crystal & case & functional & remark & result \\
\hline
initially bare Al(110), then modified (added F: 13.3 per nm²) & recoil ejection of F from the surface, kick along the outward normal to the F atom, which has 1 F-Al bond to the surface and is outermost, 0.90 nm² cell at 0 K, one trajectory after a recoil of 9.392 eV & r2SCAN molecular dynamics & - & increase in potential energy at t = 5.65 fs 1.30 eV; increase in potential energy at t = 11.98 fs 3.10 eV; increase in potential energy at t = 18.04 fs 4.36 eV; increase in potential energy at t = 26.5 fs 5.48 eV; increase in potential energy at t = 36.17 fs 6.15 eV; increase in potential energy at t = 48.54 fs 6.45 eV \\
adsorbate-free Mo(110) & one impact of a neutral 50 eV Ar atom, incident at 55° from the normal, on a line that passes 1.28 Å from Mo at the top and 1.59 Å from Mo at the top, slab at 0 K, depths below the host's highest atom, negative above it & r2SCAN molecular dynamics & one trajectory, not a mean & increase in potential energy at t = 26 fs 2.36 eV; increase in potential energy at t = 30.4 fs 9.29 eV; increase in potential energy at t = 33.3 fs 12.45 eV; increase in potential energy at t = 44.8 fs 5.29 eV; increase in potential energy at t = 63.6 fs 5.32 eV; increase in potential energy at t = 86.5 fs 4.68 eV \\
(100) face of Si0.5Ge0.5 with a dimer reconstruction of 2×1 periodicity and one chemisorbed chlorine per dimer atom & one impact of a neutral 50 eV Ar atom, incident at 75° from the normal, on a line that passes 1.96 Å from Cl 2.0 Å above the top and 1.78 Å from Cl 1.9 Å above the top, slab at 0 K, depths below the host's highest atom, negative above it & r2SCAN molecular dynamics & one trajectory, not a mean & increase in potential energy at t = 137.9 fs 1.66 eV; increase in potential energy at t = 178.7 fs 1.87 eV; increase in potential energy at t = 514.7 fs 1.05 eV \\
clean Cu(100) + 7.9 Cl/nm² & recoil ejection of Cl from the surface, kick along the outward normal to the Cl atom, which has 4 Cl-Cu bonds to the surface and is outermost, 1.01 nm² cell at 0 K, one trajectory after a recoil of 3.582 eV & r2SCAN molecular dynamics & - & increase in potential energy at t = 13.54 fs 0.57 eV; increase in potential energy at t = 25.32 fs 1.25 eV; increase in potential energy at t = 42.02 fs 1.92 eV; increase in potential energy at t = 62.39 fs 2.39 eV; increase in potential energy at t = 82.54 fs 2.66 eV; increase in potential energy at t = 109.22 fs 2.79 eV \\
clean Si(100)-p(2×2) buckled-dimer surface after addition of 10.2 Cl atoms per nm² & recoil ejection of Si from the surface, kick along the outward normal to the Si atom and not to its ligands, which has 1 Si-Si and 3 Si-Cl bonds to the surface or its ligands and lies 1.03 Å below the highest atom, 1.18 nm² cell at 0 K, one trajectory after a recoil of 4.316 eV & r2SCAN molecular dynamics & - & increase in potential energy at t = 50.89 fs 3.37 eV \\
initially bare α-Al2O3(0001), then modified (added HCl: 0.7 per nm²) & recoil ejection of Cl from the surface, kick along the outward normal to the Cl atom, which has 1 Cl-Al bond to the surface and is outermost, 1.37 nm² cell at 0 K, one trajectory after a recoil of 6.718 eV & r2SCAN molecular dynamics & - & increase in potential energy at t = 8.79 fs 0.96 eV; increase in potential energy at t = 19.29 fs 2.27 eV; increase in potential energy at t = 29.79 fs 3.23 eV; increase in potential energy at t = 41.79 fs 3.95 eV; increase in potential energy at t = 55.29 fs 4.42 eV \\
a-SiO2 with 2.1 OSi(CH3)3 and 2.1 OH per nm² & one impact of a neutral 50 eV Ar atom, incident along the normal, on a line that passes 1.65 Å from H 1.5 Å above the top and 0.92 Å from O 1.2 Å below the top, slab at 0 K, depths below the host's highest atom, negative above it & r2SCAN molecular dynamics & the total energy wasn't well conserved; one trajectory, not a mean; a learned potential made the glass & increase in potential energy at t = 434.7 fs 15.53 eV \\
fluorinated m-HfO2(-111) (18.3 F/nm²) & one impact of a neutral 50 eV Ne atom, incident along the normal, aimed at a point 0.1 Å from the highest Hf atom, on a line that passes 0.54 Å from F 1.8 Å above the top and 0.10 Å from Hf at the top, slab at 0 K, depths below the host's highest atom, negative above it & r2SCAN molecular dynamics & one trajectory, not a mean & increase in potential energy at t = 263.6 fs 17.27 eV \\
graphite cut parallel to the (0001) plane & one impact of a neutral 80 eV Ar atom, incident along the normal, aimed at a point 0.1 Å from the middle of the widest gap between the top atoms, on a line that passes 1.32 Å from C at the top and 1.36 Å from C at the top, slab at 0 K, depths below the host's highest atom, negative above it & r2SCAN molecular dynamics & one trajectory, not a mean & increase in potential energy at t = 0.7 fs -0.02 eV; increase in potential energy at t = 4 fs 0.46 eV; increase in potential energy at t = 7.3 fs 3.88 eV; increase in potential energy at t = 10.8 fs 16.92 eV; increase in potential energy at t = 13.1 fs 28.44 eV; increase in potential energy at t = 14.9 fs 34.36 eV \\
initially bare GaAs(110), then modified (added Cl: 1.5 per nm²) & recoil ejection of Cl from the surface, kick along the outward normal to the Cl atom, which has 1 Cl-Ga bond to the surface and is outermost, 1.35 nm² cell at 0 K, one trajectory after a recoil of 4.538 eV & r2SCAN molecular dynamics & - & increase in potential energy at t = 10.45 fs 0.63 eV; increase in potential energy at t = 22.91 fs 1.59 eV; increase in potential energy at t = 37.57 fs 2.37 eV; increase in potential energy at t = 55.09 fs 2.97 eV; increase in potential energy at t = 72.19 fs 3.31 eV; increase in potential energy at t = 99.52 fs 3.60 eV \\
reconstructed OH-terminated amorphous InGaZnO4 after substitution of OH by F at an areal density of 3.4 nm⁻² & recoil ejection of InF from the surface, kick along the outward normal to the group InF as a whole, which has 4 In-O and 1 In-F bonds to the surface and whose In lies 1.99 Å below the highest atom, 1.16 nm² cell at 0 K, one trajectory after a recoil of 8.959 eV & r2SCAN molecular dynamics & may be off, as the trajectory didn't conserve energy well; a learned potential made the glass & increase in potential energy at t = 14.8 fs 0.96 eV; increase in potential energy at t = 31.3 fs 2.20 eV; increase in potential energy at t = 47.8 fs 3.36 eV; increase in potential energy at t = 70.3 fs 4.28 eV; increase in potential energy at t = 95.8 fs 5.29 eV; increase in potential energy at t = 133.3 fs 6.19 eV \\
clean Ge(100)-p(2×2) buckled-dimer surface after addition of 6.3 O atoms per nm² & recoil ejection of GeO from the surface, kick along the outward normal to the group GeO as a whole with ligands that it shared with its neighbours, which has 1 Ge-O and 1 O-Ge bonds to the surface and whose Ge is outermost, 1.28 nm² cell at 0 K, one trajectory after a recoil of 7.037 eV & r2SCAN molecular dynamics & - & increase in potential energy at t = 14.9 fs 1.84 eV; increase in potential energy at t = 32.14 fs 3.61 eV; increase in potential energy at t = 56.14 fs 4.53 eV; increase in potential energy at t = 86.14 fs 4.98 eV; increase in potential energy at t = 125.14 fs 5.34 eV; increase in potential energy at t = 170.14 fs 5.57 eV \\